{"compound": "BeAs2", "space_group": "P21/c", "method": "hybrid DFT (HSE06)", "calculated VBM–CBM gap [eV]": 1.41}
{"compound": "La4GeAs2Te", "space_group": "P2/m", "method": "r²SCAN+rVV10", "Re(ε) at 633 nm": 6.3, "ε2 at 633 nm": 7.8}
{"compound": "orthorhombic F5TiTl", "space_group": "Imma", "method": "DFT (r2SCAN)", "Bader partial charge averaged over Tl sites [e]": 0.94, "Bader partial charge averaged over Ti sites [e]": 2.54, "Bader partial charge averaged over F sites [e]": -0.70}
{"compound": "Cs2SrSnO4", "space_group": "I-4", "method": "DFT (r2SCAN)", "nearest-neighbour bond length d(Sn–O) [Å]": 1.97, "nearest-neighbour bond length d(Sr–O) [Å]": 2.37, "nearest-neighbour bond length d(Cs–O) [Å]": 2.98}
{"compound": "tetragonal MgPdSr", "space_group": "P4/nmm", "method": "DFT (r2SCAN)", "absorptive part of the interband relative permittivity at 0.5 eV": 61, "absorptive part of the interband relative permittivity at 0.75 eV": 34, "absorptive part of the interband relative permittivity at 1 eV": 43, "absorptive part of the interband relative permittivity at 1.25 eV": 36, "absorptive part of the interband relative permittivity at 1.5 eV": 20, "absorptive part of the interband relative permittivity at 2 eV": 8.7}
{"compound": "tetragonal B2LiRu2", "space_group": "P4/mbm", "method": "DFT (r2SCAN)", "bulk resistivity times mean free path along the axis where the product is largest [×10⁻¹⁶ Ω m²]": 14.7}
{"compound": "orthorhombic Ni3PtV2", "space_group": "Pmm2", "method": "DFT (r2SCAN)", "bulk resistivity times mean free path along the axis where the product is largest [×10⁻¹⁶ Ω m²]": 48.2}
{"compound": "monoclinic AsP3Si2Zn2", "space_group": "C2", "method": "hybrid DFT (HSE06)", "calculated Eg^dir [eV]": 1.90, "calculated SOC-corrected band gap [eV]": 1.88}
{"compound": "monoclinic Ba5Ga2Ge7", "space_group": "C2/m", "method": "DFT (r2SCAN)", "ωp [eV]": 1.40, "vF,rms [×10⁵ m/s]": 2.65, "ρ·λ [×10⁻¹⁶ Ω m²]": 72.1, "lowest plasma frequency ωp [eV]": 1.20, "maximum Drude plasma frequency [eV]": 1.66, "figure of merit ρλ along the optimal transport axis [×10⁻¹⁶ Ω m²]": 57.5}
{"compound": "orthorhombic CeCo5P3", "space_group": "Pnma", "method": "DFT (r2SCAN)", "magnetization M [μ_B/atom]": 0.00}
{"compound": "tetragonal F2Rb", "space_group": "I4/mmm", "method": "hybrid DFT (HSE06)", "calculated Eg^dir [eV]": 4.40}
{"compound": "orthorhombic GeHoNi", "space_group": "Pnma", "method": "DFT (r2SCAN)", "principal component of the electric field gradient at the nickel site [×10²¹ V/m²]": 3.09, "(Vxx − Vyy)/Vzz at the Ni site": 0.78, "abs(CQ) for Ni [MHz]": 12.1, "highest nuclear quadrupole resonance frequency of nickel [MHz]": 6.65, "principal component of the electric field gradient at the germanium site [×10²¹ V/m²]": 6.59, "(Vxx − Vyy)/Vzz at the Ge site": 0.26}